Computed values

Q: What does DFT (LDA) give for a neutral Mn vacancy in Na2MnCoAs2 [P-4m2] (24-atom cell) (remark: doubtful)?
A: The near-Fermi-level density of states (DOS, window half-width ≈ 0.4 eV) is 0.498 states/eV per atom, the spin polarization P close to the Fermi level is 16.22 %, the total spin magnetic moment of the cell is 2.241 μ_B and the largest on-site spin moment is 2.913 μ_B.

Task: estimate the DFT (r2SCAN) result for rutile WO2 [P42/mnm].
Answer: near-Fermi-level density of states (DOS, window half-width ≈ 0.4 eV) 0.305 states/eV per atom and highest zone-center phonon frequency of the computed cell 726.7 cm-1